Simulation summary

DFT (r2SCAN) predicts that AgAl5 [P-3m1] has a D(E_F) of 0.36 per eV per atom.
r2SCAN+rVV10 gives AgIn6Bi2 [P2_1/c] a D(E_F) of 0.45 per eV per atom.
DFT (r2SCAN) predicts that YbAgSb [Pnma] has a D(E_F) of 0.31 per eV per atom.
DFT (r2SCAN) gives Sr2MgCu4Sn3 [P-4m2] a D(E_F) of 0.42 per eV per atom.
DFT (r2SCAN) predicts that Ca3Hg2 [P4/mbm] has a D(E_F) of 0.72 per eV per atom.
DFT (r2SCAN) gives CrFe2SnC [C2/m] a D(E_F) of 0.42 per eV per atom.
DFT (r2SCAN) predicts that Ba2Pd5Si4 [Cmce] has a D(E_F) of 0.36 per eV per atom.
DFT (r2SCAN) gives MgPdAs [F-43m] a D(E_F) of 0.46 per eV per atom.
DFT (r2SCAN) predicts that SrAuAl4Ge2 [R-3m] has a D(E_F) of 0.16 per eV per atom.
DFT (r2SCAN) predicts that SrCoSn2 [Cmcm] has a D(E_F) of 0.46 per eV per atom.
DFT (r2SCAN) gives NbNi3Pd2 [Cmmm] a D(E_F) of 0.60 per eV per atom.
DFT (r2SCAN) predicts that La2Ga6Al [P-3m1] has a D(E_F) of 0.27 per eV per atom.